With r2SCAN, we obtain for BaAg2Au (No. 166) a Ba 5d contribution to N(EF) in states per eV per Ba atom of 0.66, an Ag 4d contribution to N(EF) in states per eV per Ag atom of 0.039 and an Au 5d contribution to N(EF) in states per eV per Au atom of 0.091. Calculations on Mn3Cr3Te8 (No. 166) with r2SCAN+rVV10 yield a Mn spin moment magnitude (with SOC) of 4.26 μB, a Cr spin moment magnitude (with SOC) of 3.30 μB and a net spin magnetic moment including spin–orbit interaction of 23.04 μB per formula unit. With HSE06, we obtain for potassium dimolybdate (K2Mo2O7) (No. 2) a calculated minimum direct band gap of 4.87 eV and a calculated SOC-corrected band gap of 4.86 eV. With r2SCAN+rVV10, we obtain for C15H14Cl2 (No. 2) a C 2p orbital occupancy per atom of 3.0, a H 1s orbital occupancy per atom of 0.7, a normalized first moment of the occupied H 1s projected density of states about the VBM of -5.50 eV, a Cl 3p orbital occupancy per atom of 5.1 and a normalized first moment of the occupied Cl 3p projected density of states about the VBM of -2.75 eV. With r2SCAN, we obtain for potassium germanyl phosphate (KGeO(PO4)) (No. 33) a minimum P–O interatomic distance of 1.53 angstrom, a minimum Ge–O interatomic distance of 1.80 angstrom and a minimum K–O interatomic distance of 2.63 angstrom. With r2SCAN, we obtain for the 121Sb Mössbauer spectrum of PbSb2O6 (P-31m) a Sb isomer shift relative to InSb of 7.80 mm/s, a quadrupolar coupling constant at the Sb nucleus of -1.94 mm/s, a zz component of the Sb electric-field-gradient tensor in its principal axis system of 4.41 ×10²¹ V/m² and an asymmetry parameter η of the Sb EFG tensor of 0.00. With r2SCAN, we obtain for Zr6PtC4 (No. 63) a DOS at EF with SOC of 0.29 per eV per atom and an atomisation energy per atom including spin-orbit effects of 7.29 eV atom⁻¹. With r2SCAN+U shifted to the HSE06 gap, we obtain for Na2TiCl4 (No. 55) a zero-frequency electronic refractive index of 1.70, an ε∞ of 2.87, a n(589 nm) of 1.72, a long-wavelength birefringence of 0.021, a birefringence at a wavelength of 589 nm of 0.026 and a constringence of 38. With r2SCAN, we obtain for SrCa3Au (Pm-3m) an imaginary part of the interband dielectric function at 0.5 eV of 33, an imaginary part of the interband dielectric function at 0.75 eV of 30, an imaginary part of the interband dielectric function at 1 eV of 22, an imaginary part of the interband dielectric function at 1.25 eV of 26, an imaginary part of the interband dielectric function at 1.5 eV of 17 and an imaginary part of the interband dielectric function at 2 eV of 7.2. Calculations on YRuP (No. 62) with r2SCAN yield an Y 4d contribution to N(EF) in states per eV per Y atom of 0.35, a Ru 4d contribution to N(EF) in states per eV per Ru atom of 0.54 and a P 3p contribution to N(EF) in states per eV per P atom of 0.15. Calculations on Eu(TeO3)Br (Pnma) with r2SCAN yield an average Bader charge of Eu of 2.13 e, an average Bader charge of Te of 2.36 e, an average Bader charge of Br of -0.70 e and an average Bader charge of O of -1.26 e. With r2SCAN+U+rVV10, we obtain for Rb3Mn2GeBr9 (P-3m1) a volume per atom of 31.1 Å3/atom. With r2SCAN, we obtain for CrHf2S4 (No. 12) a bulk resistivity times mean free path along the axis where the product is largest of 70.0 ×10⁻¹⁶ Ω m². Calculations on Cu2AgSn (No. 225) with r2SCAN yield a formation energy of 0.10 eV atom⁻¹. With r2SCAN+rVV10, we obtain for AsP (No. 12) a stiffness matrix element C46 of 30.5 GPa. With r2SCAN, we obtain for Ti2Fe3Al (No. 194) a real part of the relative permittivity at 633 nm of -1.5 and an Im(ε) at 633 nm of 24.